Computed values

PBEsol predicts that K3Ba6Bi2SbO3 (space group C2/m) has an energy of mixing from KBa2BiO and KBa2SbO in the P4/mmm structure of 0.305 meV/atom.